Crystal	Space group	Case	Method	Remark	Engineering strain at the peak of the tensile stress–strain curve [%]
silicon	Fd-3m	under uniaxial tension along [111], all other stress components relaxed	DFT-PBEsol	not checked against measurements	20
LiNbO3	R3c	LiNbO3-type structure, in tension along [2-1-13], other stresses relaxed	DFT-PBEsol	not checked against measurements	8.7
alumina	R-3c	corundum lattice, stretched along [0001] with full lateral and shear relaxation	DFT-r2SCAN	not checked against measurements; in r2SCAN an instability sets in before the peak	20
copper	Fm-3m	under uniaxial tension along [221], all other stress components relaxed	DFT-r2SCAN	not checked against measurements	6.2
tungsten disilicide	I4/mmm	C11b phase, under uniaxial tensile stress along [110]	DFT-r2SCAN	not checked against measurements; in r2SCAN an instability sets in before the peak	22.5
indium phosphide	F-43m	under uniaxial tension along [111], all other stress components relaxed	DFT-r2SCAN	not checked against measurements	16.4
gallium nitride	P6₃mc	WZ, [0001] tension, other σ_ij = 0	DFT-PBEsol	not checked against measurements	13.9
carbon	Fd-3m	under uniaxial tension along [110], all other stress components relaxed	RPBE	not checked against measurements; in r2SCAN an instability sets in before the peak	25
Al3Sc	Pm-3m	L12 structure, in tension along [110], other stresses relaxed	DFT-r2SCAN	not checked against measurements	17.5
barium titanate	P4mm	tetragonal perovskite structure, in tension along [110], other stresses relaxed	RPBE	not checked against measurements; in r2SCAN the structure is unstable, or nearly so, even before it's strained; another distortion may set in much earlier; earlier instabilities weren't tested	42.5
magnesium oxide	Fm-3m	under uniaxial tension along [111], all other stress components relaxed	RPBE	not checked against measurements; in r2SCAN an instability sets in before the peak	40
cobalt disilicide	Fm-3m	fluorite structure, uniaxial tension along [210], all other stress components relaxed	DFT-r2SCAN	not checked against measurements; in r2SCAN an instability sets in before the peak	35
nickel monoaluminide	Pm-3m	under uniaxial tension along [211], all other stress components relaxed	DFT-PBEsol	not checked against measurements	20
GeTe	R3m	polar rhombohedral structure, in tension along [10-10], other stresses relaxed	DFT-PBEsol	not checked against measurements; the functionals may not fail in the same way	1.0
iridium	Fm-3m	under uniaxial tension along [100], all other stress components relaxed	DFT-r2SCAN	not checked against measurements; in r2SCAN an instability sets in before the peak	22.5
tungsten carbide	P-6m2	WC-type, uniaxial tension along [2-1-10], other stress components relaxed	DFT-r2SCAN	not checked against measurements	25